* B1 Fe1 Ni2 (No. 62), +1.5% (001) biaxial strain: DFT-PBEsol DOS near E_F (about ±0.4 eV) 0.791 states/eV per atom, electron spin polarization in an energy window around E_F -48.74 %, max. atomic spin moment m_s 2.314 μ_B, strain energy 4.592 meV/atom, mean in-plane stress σ_∥ (positive = tensile) 5.320 GPa
* Al7 In1 P8 (No. 164): DFT-r2SCAN DOS near E_F (about ±0.4 eV) 0.179 states/eV per atom
* Cu2 Ge1 Hg1 S4 (No. 40): DFT-PBEsol DOS near E_F (about ±0.4 eV) 0.336 states/eV per atom
* Au10 Pd1 W2 Zn3 (No. 38), -0.5% (001) biaxial strain: BEEF-vdW DOS near E_F (about ±0.4 eV) 0.493 states/eV per atom